α-Al$_{2}$O$_{3}$ (R$\bar{3}$c), nearest-neighbor $\mathrm{Ga_{Al}}$–$\mathrm{C_{Al}}$ pair, charge +1, atom: C with 3 O at 1.30 Å, part of the defect | PBEsol ΔSCF on r2SCAN geometries (remark: such values missed their lab check; less sure, as charge may have moved towards the hole) | ΔE$_{B}$(C 1s) relative to C_Al (q = +1) -0.03 eV
Ir(111) with a quarter monolayer of O adsorbed at fcc hollows in a (2×2) pattern, C atom (bonded to 2 H and 2 C; 4.1 Å above the adsorbate-free surface's top heavy atom) of intact adsorbed Ru(EtCp)2, at a coverage of 0.98/nm² | RPBE ΔSCF on r2SCAN+rVV10 geometries (remark: not checked against measurements; partly dissociated, with a bond stretched by over 18%; the hole is probably overscreened in this small cell; a charge-transfer final state, so the main line may lie higher) | core-level C 1s binding-energy shift (relative to C bonded to 2 H and 2 C in gaseous Ru(EtCp)2, after adding the adsorbate-free surface's work function) 1.02 eV
clean Ru(0001), C atom (in C6H18N3Ti; bonded to 3 H and N; C-N 1.46 Å; one of 5 alike) of the adsorbed product of the step Ti(NMe2)4 → Ti(NMe2)3* + NMe2*, at a coverage of 0.99/nm² | RPBE ΔSCF on r2SCAN+rVV10 geometries (remark: not checked against measurements; the product may have lower forms) | C 1s BE shift vs. C bonded to 3 H and N in Ti(NMe2)4(g) (adsorbate-free surface WF added) -0.57 eV
clean Cu(111), C atom (bonded to 3 C, and to Cu of the surface) of intact adsorbed benzaldehyde, at a coverage of 1.14/nm² | r2SCAN ΔSCF on r2SCAN+rVV10 geometries (remark: not checked against measurements) | core-level C 1s binding-energy shift (relative to C bonded to 3 C in gaseous benzaldehyde, after adding the adsorbate-free surface's work function) -1.36 eV | initial-state part of the C 1s shift (relative to C bonded to 3 C in gaseous benzaldehyde, after adding the adsorbate-free surface's work function) 1.51 eV | final-state (screening) part of the C 1s shift (relative to C bonded to 3 C in gaseous benzaldehyde, after adding the adsorbate-free surface's work function) -2.87 eV
bare TiN (100) substrate, C atom (bonded to H and 2 C, and to Ti of the surface) of intact adsorbed (benzene)(1,3-cyclohexadiene)ruthenium, at a coverage of 0.86/nm² | r2SCAN ΔSCF on r2SCAN+rVV10 geometries (remark: not checked against measurements; partly dissociated, with a bond stretched by over 18%) | core-level C 1s binding-energy shift (relative to C bonded to H, 2 C and Ru in gaseous Ru(C6H6)(chd), 1.41, 1.42 and 2.24 Å from its heavy neighbours, after adding the adsorbate-free surface's work function) -3.06 eV | initial-state part of the C 1s shift (relative to C bonded to H, 2 C and Ru in gaseous Ru(C6H6)(chd), 1.41, 1.42 and 2.24 Å from its heavy neighbours, after adding the adsorbate-free surface's work function) -0.74 eV | final-state (screening) part of the C 1s shift (relative to C bonded to H, 2 C and Ru in gaseous Ru(C6H6)(chd), 1.41, 1.42 and 2.24 Å from its heavy neighbours, after adding the adsorbate-free surface's work function) -2.32 eV
hydroxylated monoclinic HfO$_{2}$($\bar{1}$11) surface (2.3 terminal OH/nm², 2.3 bridging OH/nm²), C atom (in C6H18N3Zr; bonded to 3 H and N; one of 6 alike) of the adsorbed product of the step O-H* + Zr(NMe2)4 → O-Zr(NMe2)3* + HNMe2, at a coverage of 0.76/nm² | PBEsol ΔSCF on r2SCAN+rVV10 geometries (remark: not checked against measurements; the product may have lower forms) | ΔBE(C 1s) relative to C bound to 3 H and N in Zr(NMe2)4(g) -0.28 eV
SiO$_{2}$ on polar 4H-SiC surfaces, added C atom (bonded to 4 Si at 1.80 to 1.93 Å; 5.9 Å into the 4H-SiC from the interface at the C face (000-1) of 4H-SiC) at interstitial C (charge -2; 5.9 Å into the 4H-SiC from the interface at the C face (000-1) of 4H-SiC) in a stack | r2SCAN ΔSCF on HSE06 geometries (remark: atoms' shifts narrowly missed their lab check; one small model of the interface; includes a wider rearrangement of the stack; atoms move off their sites) | ΔBE(C 1s) vs. the interior average of defect-free 4H-SiC -1.50 eV
Mo(110), with half a layer of O in threefold hollows (2×1), C atom (in C8H10O2Ru; bonded to O and Ru, and to 3 Mo of the surface) of reacted tricarbonyl(2,3-dimethylbutadiene)ruthenium (split into C8H10O2Ru (on Mo and O) and CO (on Mo)), coverage 0.89 per nm² | RPBE ΔSCF on r2SCAN+rVV10 geometries (remark: not checked against measurements; other products may be lower) | C 1s XPS chemical shift vs. C bonded to O and Ru in the free Ru(dmbd)(CO)$_{3}$ molecule, corrected by adding the bare surface's work function -2.81 eV
clean C54 TiSi$_{2}$(001) surface, C atom (in C6H7; bonded to 3 H and C) of reacted Pt(MeCp)Me3 (split into C3H9Pt (on Si and Ti) and C6H7 (on Ti)), at a coverage of 0.64/nm² | RPBE ΔSCF on r2SCAN+rVV10 geometries (remark: not checked against measurements; the thin slab distorts; the surface is metastable, as it has a lower form; other products may be lower) | core-level C 1s binding-energy shift (relative to C bonded to 3 H and C in gaseous Pt(MeCp)Me3, after adding the adsorbate-free surface's work function) -1.83 eV
adsorbate-free (111) surface of CoSi$_{2}$ with Si/Co/Si as its top three atomic layers, C atom (bonded to 2 H, N and C; one of 4 alike) of intact adsorbed Zr(NEtMe)4, at a coverage of 0.91/nm² | r2SCAN ΔSCF on r2SCAN+rVV10 geometries (remark: not checked against measurements) | core-level C 1s binding-energy shift (relative to C bonded to 2 H, N and C in gaseous Zr(NEtMe)4, after adding the adsorbate-free surface's work function) 0.19 eV | initial-state part of the C 1s shift (relative to C bonded to 2 H, N and C in gaseous Zr(NEtMe)4, after adding the adsorbate-free surface's work function) 2.13 eV | final-state (screening) part of the C 1s shift (relative to C bonded to 2 H, N and C in gaseous Zr(NEtMe)4, after adding the adsorbate-free surface's work function) -1.94 eV
α-quartz SiO$_{2}$ (P3$_{2}$21), nearest-neighbor $\mathrm{S_{O}}$–$\mathrm{C_{Si}}$ pair, charge 0, atom: C with 3 O at 1.38 to 1.40 Å and 1 S at 1.86 Å, part of the defect | r2SCAN ΔSCF (remark: such values missed their lab check) | ΔE$_{B}$(C 1s) relative to C_Si (q = 0) -1.44 eV | initial-state contribution to the C 1s core-level shift relative to substitutional C on the Si site in charge state 0 -0.86 eV | core-hole screening contribution to the C 1s binding-energy shift with respect to substitutional C_Si with charge 0 -0.58 eV
clean Si(100)-p(2×2) with buckled dimers, C atom (in C2F3O2; bonded to 3 F and C) of reacted CF3COOH (split into C2F3O2 (on Si) and H (on Si)), at a coverage of 0.85/nm² | HSE06 ΔSCF on r2SCAN+rVV10 geometries (remark: not checked against measurements; other products may be lower; less sure, as electrons probably drifted into a level that the hole pulls down) | BE(C 1s) − BE(C 1s, C bonded to 3 F and C in CF$_{3}$COOH gas) -2.63 eV
amorphous InGaZnO4 with 6.9 OH per nm², C atom (bonded to 3 H and N; one of 8 alike) of intact adsorbed Zr(NMe2)4, coverage 0.86 per nm² | r2SCAN ΔSCF on r2SCAN+rVV10 geometries (remark: not checked against measurements; one small patch, and a learned potential made the glass; the surface is metastable, as it has a lower form; at best metastable, as a reacted form is lower) | ΔBE(C 1s) relative to C bound to 3 H and N in Zr(NMe2)4(g) -0.43 eV | initial-state contribution to the C 1s core-level shift relative to C bonded to 3 H and N in gas-phase Zr(NMe2)4 0.39 eV | final-state (screening) part of the C 1s shift (relative to C bonded to 3 H and N in gaseous Zr(NMe2)4) -0.82 eV
bare NiAl (110) substrate, C atom (bonded to 3 H and Al) of intact adsorbed AlMeCl2, at a coverage of 1.08/nm² | r2SCAN ΔSCF on r2SCAN+rVV10 geometries (remark: not checked against measurements) | core-level C 1s binding-energy shift (relative to C bonded to 3 H and Al in gaseous AlMeCl2, after adding the adsorbate-free surface's work function) -2.49 eV | initial-state part of the C 1s shift (relative to C bonded to 3 H and Al in gaseous AlMeCl2, after adding the adsorbate-free surface's work function) -0.60 eV | final-state (screening) part of the C 1s shift (relative to C bonded to 3 H and Al in gaseous AlMeCl2, after adding the adsorbate-free surface's work function) -1.89 eV
bare, unpassivated ($\bar{1}$11) surface of the monoclinic polymorph of ZrO$_{2}$, C atom (in C2H3O2; bonded to 3 H and C) of reacted acetic acid (split into C2H3O2 (on Zr) and H (on O)), at a coverage of 0.75/nm² | PBEsol ΔSCF on r2SCAN+rVV10 geometries (remark: not checked against measurements; other products may be lower) | BE(C 1s) − BE(C 1s, C bonded to 3 H and C in AcOH gas) -0.89 eV
4H-SiC, $\mathrm{V_{Si}}$ defect, 4H polytype, charge -4, on the Si site with 4 C at 1.88 to 1.89 Å, atom: C with 3 Si at 1.77 Å, 2.1 Å from the defect | PBEsol ΔSCF on r2SCAN geometries (remark: such values missed their lab check) | carbon 1s core-electron binding energy minus its value at the same site in the defect-free lattice -3.26 eV | ΔE$_{B}$(C 1s) relative to the perfect-crystal C site average -3.29 eV